Simulation summary

We ran DFT (r2SCAN) on TaMn7Ni8As8 (Pmm2) and found that its highest magnetic moment on any atom is 3.89 μ_B, its μ_0M_s is 0.97 T, its unsigned degree of spin polarisation at EF is 100 % and its ferromagnetic stabilization energy relative to the lowest competing magnetic order is 23 meV per magnetic atom.
When the (10-1) surface of Tl4Sb4TeS7 (P1) is calculated with r2SCAN+rVV10, the surface energy per unit area is 0.3 J/m².
When monoclinic HfGaF₇ (P2₁/c) is calculated with r2SCAN+rVV10, the volumetric mass density is 5.90 g/cm3, the E_compound − E_competing phases is 11 meV per atom and the cohesive energy Ec is 5.36 eV atom⁻¹.
We ran DFT (r2SCAN) on tetragonal Cu₂V₃ (I4/mmm) and found that its net magnetization is 0.0 Bohr magnetons per atom.